Simulation summary

At the rev-vdW-DF2 level, a (110)-oriented Nb2TiCN2 surface in I4mm, #107 (d_slab = 8.8 Å) (remark: doubtful: it includes the strain energy of another functional's geometry) shows an E_surf of 1.71 J/m2.

At the revPBE level, the (010) surface of Ta2O5 in Pmmn (19.5 Å film) (remark: doubtful: it includes the strain energy of another functional's geometry) shows an E_surf of 0.39 J/m2.

According to PET-OMAD-S (machine-learned potential), a (0001)-oriented TaGeSi surface in P3212, #153 (d_slab = 4.4 Å) has an E_surf of 1.94 J/m2.

According to rSCAN, the (010) surface of Mo3WSi8 in Immm (3.9 Å film) (remark: doubtful: it includes the strain energy of another functional's geometry) has an E_surf of 2.44 J/m2.

According to PBE, a (100)-oriented NiMgF4 surface in Cmmm, #65 (d_slab = 6.6 Å) has an E_surf of 0.51 J/m2.

According to r2SCAN, the (110) surface of MnNiAl2 in P4/mmm (9.9 Å film) has an E_surf of 1.76 J/m2.

According to PET-OMat-S (machine-learned potential), a (10-11)-oriented rhombohedral bismuth surface (d_slab = 7.5 Å) has an E_surf of 0.25 J/m2. When Bi (phase not stated) is measured, the mean surface energy is 0.55 J/m² (523 K, approximate value).

According to r2SCAN, a (110)-oriented CdAu2Ca surface in Fm-3m, #225 (d_slab = 9.7 Å) has an E_surf of 0.69 J/m2.

At the r2SCAN level, the (100) surface of LaNiZnSi in Cmmm (8.3 Å film) (remark: doubtful: it includes the strain energy of another functional's geometry) shows an E_surf of 1.19 J/m2.

According to vdW-DF2, a (010)-oriented MoWO5 surface in Amm2, #38 (d_slab = 3.7 Å) (remark: doubtful: it includes the strain energy of another functional's geometry) has an E_surf of 0.52 J/m2.

According to PBE, a (010)-oriented Ge2N2O surface in Cmc21, #36 (d_slab = 8.8 Å) has an E_surf of 1.45 J/m2.

According to PET-MAD-S 1.6 (machine-learned potential), a (110)-oriented Sn4PbSeTe4 surface in I4mm, #107 (d_slab = 6.4 Å) has an E_surf of 0.13 J/m2.